First-principles data

clean Ru(0001) vs. amorphous SiO2 with 4.1 OH/nm², initial uptake of bis(ethylcyclopentadienyl)ruthenium after the inhibitor benzotriazole (100 Pa; a full layer wherever it stays), P_prec = 10 Pa by transition-state theory on optB88-vdW//r²SCAN+rVV10 (no better than guessing on published processes) (remark: r2SCAN+rVV10 missed its lab check on sticking probabilities; first steps on ideal surfaces, not a film's selectivity; one patch of a glass that a learned potential made; the slab has a lower form; this approach missed its lab check on selectivity; uptake on Ru(0001) may be too high; uptake on SiO2 is rough) -> log10 of the relative uptake rate on Ru(0001) versus SiO2 at 250 °C 17.6, log10 of the relative uptake rate on Ru(0001) versus SiO2 at 350 °C 15.8